First-principles data

Q: What does r2SCAN meta-GGA give for CuMg2 (space group Fddd)?
A: The Drude plasma frequency is 5.7 eV, the ⟨v_F²⟩^(1/2) is 0.90 ×10⁶ m/s, the logarithmic average phonon frequency ω_log is 18 meV, the λ-weighted rms phonon frequency √⟨ω²⟩ is 23 meV, the λ⟨(ħω)²⟩ is 98 meV² and the energy below which phonons contribute 50% of the EPC constant λ is 19 meV.

Q: What does PBEsol + SOC give for L1₁-ordered CuPt?
A: The Drude plasma frequency is 6.4 eV, the ⟨v_F²⟩^(1/2) is 0.71 ×10⁶ m/s, the logarithmic average phonon frequency ω_log is 16 meV, the λ-weighted rms phonon frequency √⟨ω²⟩ is 17 meV, the λ⟨(ħω)²⟩ is 45 meV² and the energy below which phonons contribute 50% of the EPC constant λ is 17 meV.

Q: What does PBEsol + SOC give for HP-SnPtLa?
A: The Drude plasma frequency is 2.0 eV, the ⟨v_F²⟩^(1/2) is 0.37 ×10⁶ m/s, the logarithmic average phonon frequency ω_log is 10 meV, the λ-weighted rms phonon frequency √⟨ω²⟩ is 11 meV, the λ⟨(ħω)²⟩ is 22 meV² and the energy below which phonons contribute 50% of the EPC constant λ is 9.9 meV.

Q: What does r2SCAN meta-GGA give for SnZn2Rh3 (space group P-3m1)?
A: The ħω_p,a is 4.9 eV and the plasma frequency ωp along c is 4.0 eV.

Q: What does r2SCAN meta-GGA give for half-Heusler RuZrSb?
A: The Drude plasma frequency is 4.1 eV, the ⟨v_F²⟩^(1/2) is 0.33 ×10⁶ m/s, the logarithmic average phonon frequency ω_log is 15 meV, the λ-weighted rms phonon frequency √⟨ω²⟩ is 17 meV, the λ⟨(ħω)²⟩ is 240 meV² and the energy below which phonons contribute 50% of the EPC constant λ is 17 meV.

Q: What does r2SCAN meta-GGA give for ZnZr3C (space group Cmcm)?
A: The Drude plasma frequency is 3.1 eV, the ⟨v_F²⟩^(1/2) is 0.33 ×10⁶ m/s, the spin-summed Fermi-level DOS is 0.63 per eV per atom, the electron-phonon coupling parameter λep is 0.47, the transport e-ph coupling strength (λtr) is 0.56 and the phonon energy ħω where cumulative λtr(ω) reaches λtr/2 is 17 meV.

Task: estimate the r2SCAN meta-GGA result for Y2SrSe3 (space group P-3m1).
Answer: ħω_p,a 3.6 eV and plasma frequency ωp along c 1.6 eV

Task: estimate the r2SCAN meta-GGA result for TaTiN (space group P3m1).
Answer: Drude plasma frequency 3.4 eV, ⟨v_F²⟩^(1/2) 0.47 ×10⁶ m/s, logarithmic average phonon frequency ω_log 26 meV, λ-weighted rms phonon frequency √⟨ω²⟩ 38 meV, λ⟨(ħω)²⟩ 320 meV² and energy below which phonons contribute 50% of the EPC constant λ 24 meV

Task: estimate the r2SCAN meta-GGA result for RhV5Si2 (space group P-4m2).
Answer: Drude plasma frequency 3.9 eV, ⟨v_F²⟩^(1/2) 0.33 ×10⁶ m/s, logarithmic average phonon frequency ω_log 28 meV, λ-weighted rms phonon frequency √⟨ω²⟩ 30 meV, λ⟨(ħω)²⟩ 510 meV² and energy below which phonons contribute 50% of the EPC constant λ 29 meV

Q: What does r2SCAN meta-GGA give for Ti3GeN2 (space group P63/mmc)?
A: The Drude plasma frequency is 3.6 eV, the ⟨v_F²⟩^(1/2) is 0.37 ×10⁶ m/s, the logarithmic average phonon frequency ω_log is 31 meV, the λ-weighted rms phonon frequency √⟨ω²⟩ is 40 meV, the λ⟨(ħω)²⟩ is 860 meV² and the energy below which phonons contribute 50% of the EPC constant λ is 30 meV.

Q: What does PBEsol + SOC give for Pb3Li8 (space group R-3m)?
A: The Drude plasma frequency is 3.8 eV, the ⟨v_F²⟩^(1/2) is 0.69 ×10⁶ m/s, the spin-summed Fermi-level DOS is 0.21 per eV per atom, the electron-phonon coupling parameter λep is 0.34, the transport e-ph coupling strength (λtr) is 0.34 and the phonon energy ħω where cumulative λtr(ω) reaches λtr/2 is 7.5 meV.

Task: estimate the r2SCAN meta-GGA result for LaIrAs (space group I41md).
Answer: Drude plasma frequency 3.1 eV, ⟨v_F²⟩^(1/2) 0.40 ×10⁶ m/s, logarithmic average phonon frequency ω_log 9.7 meV, λ-weighted rms phonon frequency √⟨ω²⟩ 12 meV, λ⟨(ħω)²⟩ 120 meV² and energy below which phonons contribute 50% of the EPC constant λ 9.5 meV